Computed values

Crystal  Symmetry  Case  Method  Result
TiPd2  I4/mmm  -  optB88-vdW  mean density of states in a window of roughly ±0.4 eV centred on EF 0.639 states/eV per atom
Ti3ZnN  Cmcm  P incorporated on the N sublattice, substituted fraction x = 1/6  PET-MAD-S 1.6 (machine-learned potential)  substitutional energy 2.7 eV
Li2Cu2TeO6  C2/m  Cd incorporated on the Li sublattice, substituted fraction x = 1/8  r²SCAN  substitutional energy 2.5 eV
Heusler MnCo2Sn  -  Fe incorporated on the Co sublattice, substituted fraction x = 1/16  DFT-LDA  mean density of states in a window of roughly ±0.4 eV centred on EF 0.583 states/eV per atom; net spin magnetization integrated over the cell 39.16 μ_B; maximum spin magnetic moment on a single atom 3.017 μ_B